Simulation summary

We ran DFT (PBEsol) on a S_O center in In2Y6CO (Fm-3m, cubic) (on 1 of 4 sublattice sites) and found that its substitution energy is 3.05 eV.
When a Ga_Y× center in Ga3Cu4PtY2 (P-4m2, tetragonal) (30-atom simulation cell) is calculated with DFT (PBEsol), the density of states within about 0.4 eV of the Fermi level is 0.484 states/eV per atom.
We ran EAM (force field) on W5Ta4Ti (P4/mmm, tetragonal) and found that its elastic constant C44 is 120.4 GPa, its Poisson's ratio (Hill average) is 0.309, its longitudinal speed of sound in a polycrystal is 4.692 km/s, its transverse speed of sound in a polycrystal is 2.465 km/s and its elastic Debye temperature is 320.7 K.
When TaHf2Si2 (P4/mbm, tetragonal) is calculated with DFT-LDA, the density of states within about 0.2 eV of the Fermi level is 0.386 states/eV per atom.
When the Cu3Zr4 (110) surface (I4/mmm, tetragonal) (d_slab = 11.4 Å) is calculated with r2SCAN meta-GGA, the work function is 3.94 eV.
When the (10-10) surface of TiTaAl (P63/mmc) (3.9 Å film) is calculated with HSE06 hybrid DFT (remark: doubtful: it includes the strain energy of another functional's geometry), the surface energy is 2.56 J/m².
We ran HSE06+D3 on ordered WS1.5Se0.5 (Pc, monoclinic) and found that its volume is 18.6 Å³ per atom.
When Ca2LaCu (P4mm) is calculated with PET-MAD-S 1.6 (machine-learned potential), the bulk modulus is 27 GPa.